crystal	symmetry	case	functional	remark	top optical phonon [cm⁻¹]
ordered Cd0.5Zn0.5O	R3m, #160	uniaxially strained by +3% along [0001], zero transverse strain	GGA-PBE	without LO-TO splitting	487
ordered Sc0.5Al0.5N	C2/m, #12	biaxially strained by +1.6% in the (010) plane	GGA-PBEsol	without LO-TO splitting	689